Computed values

With r2SCAN ΔSCF on r2SCAN+rVV10 geometries, we obtain for a Si atom (in C8H21N2Si; bonded to H and 2 N, and to Si of the surface) of reacted SiH2(NHtBu)2 (split into C8H21N2Si (on Si) and H (on Si)) on bare Si(100) slab with p(2×2) dimer buckling (adsorption density 0.42 nm⁻²) (remark: not checked against measurements; other products may be lower) a core-level Si 2p3/2 binding-energy shift (relative to Si bonded to 2 H and 2 N in gaseous SiH2(NHtBu)2) of -0.06 eV, an initial-state part of the Si 2p3/2 shift (relative to Si bonded to 2 H and 2 N in gaseous SiH2(NHtBu)2) of 2.15 eV and a final-state (screening) part of the Si 2p3/2 shift (relative to Si bonded to 2 H and 2 N in gaseous SiH2(NHtBu)2) of -2.21 eV. With r2SCAN+rVV10, we obtain for a near-interface O vacancy in HfO2/SiO2/strained Si0.75Ge0.25(001) (in-plane lattice constant of Si) (0.3 Å into the Si0.75Ge0.25 from interface 1, the upper (001) face of Si0.75Ge0.25 against SiO2, total charge 0, reaction: Si-Si + H2S → Si-SH + H-Si) (remark: one path at one site in one model; an end point may not be fully relaxed; the path dips below its end; not checked against measurements) a relative energy of the final state (zero: separated neutral site and H2S gas molecule) of 0.16 eV. Calculations on an O atom (bonded to 2 In and 2 Zn; 3.50 Å from the defect) at an O vacancy (charge +2; the missing O was bonded to 1 In, 1 Ga and 1 Zn; nearest metals Ga at 2.2 Å, In at 2.5 Å, Zn at 2.6 Å, In at 3.1 Å and Ga at 3.5 Å) in amorphous phase of In-Ga-Zn-O with 3:2:1 cation stoichiometry with HSE06 on r2SCAN geometries (remark: such values missed their lab check; a learned potential made the glass) yield a ¹⁷O C_Q of 2.52 MHz. Calculations on an O atom (of a hydroxyl; neighbours Zn at 2.05 Å (which has 4 O), Zn at 2.13 Å (4 O), In at 2.29 Å (6 O); H at 0.967 Å; 0.97 Å from the defect) at interstitial H (charge -1; as a hydroxyl; nearest metals Zn at 2.5 Å, Zn at 2.6 Å, In at 2.8 Å, Ga at 3.0 Å and In at 3.2 Å) in amorphous phase of In-Ga-Zn-O with 2:1:3 cation stoichiometry with r2SCAN ΔSCF (remark: a learned potential made the glass; it may ionize in a larger cell; metals trap two of the electrons, and in HSE06 such forms are almost never as stable as charge +1; includes a lasting rearrangement of the glass; without the cell's charged background, about 0.2 eV higher per unit of positive charge) yield an O 1s chemical shift in binding energy, referenced to the average of all O sites in the defect-free film of 1.65 eV. Calculations on an O atom (bonded to 1 In and 2 Ga; 2.73 Å from the defect) at interstitial H (charge +1; as a hydroxyl; nearest metals Ga at 2.3 Å, In at 2.5 Å, In at 2.5 Å, Ga at 2.6 Å and Ga at 2.8 Å) in amorphous phase of In-Ga-Zn-O with 1:4:1 cation stoichiometry with HSE06 on r2SCAN geometries (remark: such values missed their lab check; a learned potential made the glass) yield a ¹⁷O C_Q of 6.89 MHz. Calculations on a neutral Cd atom on In's site in clean InAs (110) (cell cross-section 1.57 nm² parallel to the surface) with r2SCAN+rVV10 yield an average length of the bonds to the host lattice formed by cadmium in the topmost atomic plane of 2.61 Å, a bond length averaged over all bonds from a second-atomic-layer Cd atom to the host lattice of 2.67 Å, a mean Cd–host bond length with Cd two atomic layers below the topmost layer of 2.63 Å, a mean length of the Cd atom's bonds to the host in the fourth atomic layer of 2.63 Å and a mean distance from cadmium in the sixth atomic layer to its bonded host neighbours of 2.63 Å. Calculations on atomic N adsorbed on GaN(10-10), with one F on each top Ga and one H on each top N (coverage 1.01 per nm²) with ωB97M-V//r2SCAN+rVV10 (remark: not checked against measurements; at best metastable, as a reacted form is lower in r2SCAN+rVV10; a bond of the surface opens) yield an E_slab+ads − E_slab − E_ads,free of -0.84 eV and a ΔE_ads relative to ½ N2(g) of 4.17 eV. Calculations on a Zn atom (bonded to 5 O; to 4 O without the defect; 2.80 Å from the defect) at interstitial H (charge -1; as a hydroxyl; nearest metals Zn at 2.4 Å, Zn at 2.5 Å, Zn at 2.5 Å, Zn at 2.8 Å and Zn at 3.1 Å) in amorphous gallium zinc oxide with an atomic Ga:Zn ratio of 1:5 with HSE06 on r2SCAN geometries (remark: such values missed their lab check; a learned potential made the glass; it may ionize in a larger cell; metals trap two of the electrons, and in HSE06 such forms are almost never as stable as charge +1) yield a ⁶⁷Zn quadrupole coupling C_Q (eQV_zz/h) of -15.4 MHz. Calculations on MoOCl4* → MoOCl3* + Cl* on Mo(321) with 7.2 × 10¹⁴ Cl atoms/cm² present beforehand (1.11 nm² of surface per periodic cell) with optB88-vdW//rev-vdW-DF2 (remark: the same calculation in rev-vdW-DF2 missed its lab check on clean surfaces' barriers; an adsorbed state may be short-lived; it may split as it lands; the saddle has no imaginary mode on a rigid slab; the layer rearranges into a higher form than its reference, and a lower one may exist) yield an Ea from the adsorbed reactant of 0.14 eV. With LAK on r2SCAN geometries, we obtain for an O atom (bonded to 2 In and 1 Ga; to 2 In and 2 Ga without the defect; 2.80 Å from the defect) at an O vacancy (charge +2; the missing O was bonded to 3 Ga; nearest metals Ga at 2.2 Å, Ga at 2.5 Å, Ga at 2.6 Å, Ga at 2.8 Å and Ga at 3.1 Å) in amorphous indium gallium oxide with an atomic In:Ga ratio of 2:1 (remark: such values missed their lab check; a learned potential made the glass; the structure isn't a minimum in HSE06) a ¹⁷O C_Q of 3.57 MHz. Calculations on indium cluster (n = 6) on a bare GaAs(110) substrate (lowest-energy structure found, unreacted with the surface) with HSE06+D3(BJ)//r2SCAN+rVV10 (remark: the same calculation in r2SCAN+rVV10 missed its lab check; the flat form isn't level) yield an Eb/n relative to isolated adatoms (positive = attractive) of 0.39 eV, an average energy per atom needed to remove all atoms of the cluster from the surface to vacuum as free atoms of 2.51 eV and an E_frag (4 + 2 atoms, fragments adsorbed) of 0.99 eV. Calculations on an O atom (bonded to 2 Ga and 1 Zn at 1.81 to 2.00 Å) (the lower in coupling of 2 such) in amorphous Ga-Zn oxide (Ga:Zn = 5:1) (defect-free, quenched sample 8) with r2SCAN with semicore states (remark: such values missed their lab check; a learned potential made the glass) yield a ¹⁷O C_Q of -2.85 MHz.